Computed values

## monoclinic ZnGeO2 (space group C2/m)
rev-vdW-DF2 results
electron effective mass m*: 0.21 m₀

## monoclinic InV3Li2O8 (space group C2/m)
PBE+U results
a-axis length: 10.29 Å
b lattice parameter: 6.054 Å
lattice parameter c: 6.319 Å
β (conventional cell): 124.8 °

## trigonal Ge2SbGaTe5 (space group P3m1)
rev-vdW-DF2 results
volume: 28.4 Å3/atom

## monoclinic Y2GaInSc2N6 (space group C2)
GGA-PBEsol results
formation energy from the elements: -1.25 eV atom⁻¹